transition-state theory on HSE06-D3(BJ)//r2SCAN+rVV10 predicts that the reaction O-H* + Ru(tmm)(CO)3 → O-Ru(CO)3(tmm·H)* (Ru(tmm)(CO)3 = tricarbonyl(trimethylenemethane)ruthenium) at a full inhibitor layer of butanal (bound by butanal + H* → C4H9O*; 3.0 per nm²), less one molecule per cell, on hydroxylated m-ZrO₂(1̄11) with 4.5 × 10¹⁴ bridging OH/cm² (A = 1.33 nm², P = 10 Pa) (remark: not checked against measurements; from a constrained structure, not a true saddle; the true top may be higher; with estimated vibrations) has an activation energy for reaction out of the adsorbed state from the Arrhenius equation at 250 °C of 1.20 eV, a common logarithm of the forward reaction rate coefficient (per second, from the adsorbed state) at 250 °C of 2.4, a log10(k_−1/s⁻¹) for the reverse step at 250 °C of 6.1 and a lg(rf / s⁻¹) per site, reverse reaction excluded, T = 250 °C of -2.2.

transition-state theory on HSE06-D3(BJ)//r2SCAN+rVV10 predicts that the reaction C4H10O3P* + H2 → BuPO3H2 + H* at a full inhibitor layer of butylphosphonic acid (bound by BuPO3H2 + OH* → PC4H10O3* + H2O; 3.3 per nm²) on amorphous HfO2 with 6.7 OH per nm² (1.19 nm² cell, gas at 10 Pa) (remark: r2SCAN+rVV10 missed its lab check on layers' densities and losses; one patch of a glass that a learned potential made) has an activation energy for reaction out of the adsorbed state from the Arrhenius equation at 250 °C of 1.82 eV, a common logarithm of the forward reaction rate coefficient (per second, from the adsorbed state) at 250 °C of -9.0 and a log10 of the probability of reaction per gas-surface collision at 250 °C of -30.8.

transition-state theory on rev-vdW-DF2//r2SCAN+rVV10 predicts that the reaction O-H* + CoCp2 → O-Co(C5H5)* + CpH (CoCp2 = bis(cyclopentadienyl)cobalt) on non-crystalline SiO₂ with 4.1 surface OH groups per square nanometer (A = 1.45 nm², P = 10 Pa) (remark: this method missed its lab check on sticking probabilities; a spin crossing wasn't calculated; one patch of a glass that a learned potential made; other bonds change too; the slab has a lower form) has an activation energy for reaction out of the adsorbed state from the Arrhenius equation at 250 °C of 0.65 eV, a common logarithm of the forward reaction rate coefficient (per second, from the adsorbed state) at 250 °C of 5.8, a log10(k_−1/s⁻¹) for the reverse step at 250 °C of 9.7 and a log10 of the probability of reaction per gas-surface collision at 250 °C of -9.1.

transition-state theory on rev-vdW-DF2//r2SCAN+rVV10 gives the reaction HfCl4 → HfCl3* + Cl* at a full inhibitor layer of methanesulfonic acid (bound by MeSO3H → CH3SO3* + ½ H2; 5.4 per nm²) on clean copper (111) surface (A = 1.48 nm², P = 10 Pa) (remark: not checked against measurements; an inhibitor lifts off the surface, over an unknown barrier; from a constrained structure, not a true saddle; includes a rearrangement of the surface; the inhibitors move aside, over an unknown barrier; the reference layer relaxed to a lower form; the top may be a constrained point on the way into the layer; with estimated vibrations) an activation energy for reaction out of the adsorbed state from the Arrhenius equation at 250 °C of 0.42 eV, a common logarithm of the forward reaction rate coefficient (per second, from the adsorbed state) at 250 °C of 9.5, a log10(k_−1/s⁻¹) for the reverse step at 250 °C of 0.7 and a log10 of the probability of reaction per gas-surface collision at 250 °C of -0.1.

transition-state theory on optB88-vdW//r2SCAN+rVV10 gives the reaction Ru(tmm)(CO)3 → Ru(tmm)(CO)2* + CO (Ru(tmm)(CO)3 = tricarbonyl(trimethylenemethane)ruthenium) on amorphous Al₂O₃ bearing 7.2 fluorine atoms per square nanometer (A = 1.11 nm², P = 10 Pa) (remark: r2SCAN+rVV10 missed its lab check on sticking probabilities; one patch of a glass that a learned potential made; the slab has a lower form) an activation energy for reaction out of the adsorbed state from the Arrhenius equation at 250 °C of 1.57 eV, a common logarithm of the forward reaction rate coefficient (per second, from the adsorbed state) at 250 °C of -2.2, a log10(k_−1/s⁻¹) for the reverse step at 250 °C of 10.8 and a log10 of the probability of reaction per gas-surface collision at 250 °C of -9.3.

transition-state theory on r2SCAN+rVV10 gives the reaction RuO4 → RuO4* (in which the surface's Si-N bond parts) at a full inhibitor layer of CF3COOH (bound by CF3COOH + NH2* → C2O2F3* + NH3; 3.4 per nm²), less one molecule per cell, on a-Si₃N₄ with an areal density of 4.3 per nm² for NH₂ and 4.3 per nm² for NH (A = 1.16 nm², P = 10 Pa) (remark: not checked against measurements; a lower path may exist; a structure isn't fully relaxed; from a constrained structure, not a true saddle; its edge-sharing tetrahedra may be unusually reactive; one patch of a glass that a learned potential made; the slab has a lower form; with estimated vibrations) an activation energy for reaction out of the adsorbed state from the Arrhenius equation at 250 °C of 4.66 eV, a log10 of the first-order pre-exponential factor for reaction of the adsorbed species in s⁻¹ at 250 °C of 12.3, a common logarithm of the forward reaction rate coefficient (per second, from the adsorbed state) at 250 °C of -32.6 and a log10 of the probability of reaction per gas-surface collision at 250 °C of -43.2.

transition-state theory on rev-vdW-DF2//r2SCAN+rVV10 predicts that the reaction Mo(cht)(CO)3 → C10H7MoO3* + H* (by C-H scission; Mo(cht)(CO)3 = tricarbonyl(cycloheptatriene)molybdenum) at a full inhibitor layer of bis(dimethylamino)dimethylsilane (bound by SiMe2(NMe2)2 → SiC4H12N* + C2H6N*; 1.3 per nm²) on clean tungsten (110) surface (A = 1.48 nm², P = 10 Pa) (remark: not checked against measurements; from a constrained structure, not a true saddle; the inhibitors move aside, over an unknown barrier; the top may be a constrained point on the way into the layer; with estimated vibrations) has an activation energy for reaction out of the adsorbed state from the Arrhenius equation at 250 °C of 1.27 eV, a common logarithm of the forward reaction rate coefficient (per second, from the adsorbed state) at 250 °C of -3.4, a log10(k_−1/s⁻¹) for the reverse step at 250 °C of -1.9 and a log10 of the probability of reaction per gas-surface collision at 250 °C of -17.5.

transition-state theory on r2SCAN+rVV10 gives the reaction pyrrole → NC4H4* + H* (by N-H scission, with the H going to the surface's N) on clean TiN(100) (A = 1.16 nm², P = 10 Pa) (remark: this method missed its lab check on sticking probabilities) an activation energy for reaction out of the adsorbed state from the Arrhenius equation at 250 °C of 0.40 eV, a log10 of the first-order pre-exponential factor for reaction of the adsorbed species in s⁻¹ at 250 °C of 12.5, a common logarithm of the forward reaction rate coefficient (per second, from the adsorbed state) at 250 °C of 8.6, a log10(k_−1/s⁻¹) for the reverse step at 250 °C of 10.7 and a lg(rf / s⁻¹) per site, reverse reaction excluded, T = 250 °C of 3.6.

transition-state theory on r2SCAN+rVV10 predicts that the reaction O-H* + MoO2Cl2 → O-MoO2Cl* + HCl at a full inhibitor layer of (dimethylamino)trimethylsilane (bound by SiMe3(NMe2) + H* → SiC3H9* + C2H7N; 2.7 per nm²), less one molecule per cell, on amorphous MoO₃ slab with a surface OH density of 4.1 per nm², modeling the native oxide on molybdenum (A = 1.46 nm², P = 10 Pa) (remark: not checked against measurements; from a constrained structure, not a true saddle; one patch of a glass that a learned potential made; with estimated vibrations) has an activation energy for reaction out of the adsorbed state from the Arrhenius equation at 400 °C of 0.75 eV, a log10 of the first-order pre-exponential factor for reaction of the adsorbed species in s⁻¹ at 400 °C of 13.2, a common logarithm of the forward reaction rate coefficient (per second, from the adsorbed state) at 400 °C of 7.6 and a log10 of the probability of reaction per gas-surface collision at 400 °C of -3.5.

transition-state theory on rev-vdW-DF2//r2SCAN+rVV10 predicts that the reaction Ru(tmm)(CO)3 → Ru(tmm)(CO)2* + CO (Ru(tmm)(CO)3 = tricarbonyl(trimethylenemethane)ruthenium) at a full inhibitor layer of 3-hexyne (bound by hexyne + H* → C6H11*; 2.8 per nm²) on Cu₂O(100) with 5.6 bridging OH/nm² (model of native copper oxide) (A = 1.43 nm², P = 10 Pa) (remark: not checked against measurements; a higher saddle may lie on the way; an unconfirmed saddle; with estimated vibrations) has an activation energy for reaction out of the adsorbed state from the Arrhenius equation at 250 °C of 2.81 eV, a common logarithm of the forward reaction rate coefficient (per second, from the adsorbed state) at 250 °C of -14.7, a log10(k_−1/s⁻¹) for the reverse step at 250 °C of 12.7 and a log10 of the probability of reaction per gas-surface collision at 250 °C of -29.3.

transition-state theory on optB88-vdW//r2SCAN+rVV10 gives the reaction SiH4 → SiH3* + H* on bare Ge(100) in the p(2×2) buckled-dimer reconstruction (A = 1.28 nm², P = 10 Pa) (remark: r2SCAN+rVV10 missed its lab check on sticking probabilities; a lower path may exist) an activation energy for reaction out of the adsorbed state from the Arrhenius equation at 250 °C of 0.69 eV, a common logarithm of the forward reaction rate coefficient (per second, from the adsorbed state) at 250 °C of 5.6, a log10(k_−1/s⁻¹) for the reverse step at 250 °C of -2.4 and a lg(rf / s⁻¹) per site, reverse reaction excluded, T = 250 °C of -1.8.

transition-state theory on rev-vdW-DF2//r2SCAN+rVV10 gives the reaction O-H* + MoO2Cl2 → O-MoO2Cl* + HCl at a full inhibitor layer of trimethoxy(propyl)silane (bound by Si(nPr)(OMe)3 + H* → SiC5H13O2* + CH4O; 2.0 per nm²), less one molecule per cell, on amorphous TiO2 with 4.1 OH per nm² (1.46 nm² cell, gas at 10 Pa) (remark: not checked against measurements; one patch of a glass that a learned potential made; with estimated vibrations) an activation energy for reaction out of the adsorbed state from the Arrhenius equation at 400 °C of 0.97 eV, a common logarithm of the forward reaction rate coefficient (per second, from the adsorbed state) at 400 °C of 5.6, a log10(k_−1/s⁻¹) for the reverse step at 400 °C of 9.2, a −kB d ln k_des/d(1/T) of the gaseous product at 400 °C of 0.33 eV, a 400 °C desorption rate constant of the gaseous product, as log10(k/s⁻¹) of 12.6 and a log10 of the probability of reaction per gas-surface collision at 400 °C of -4.8.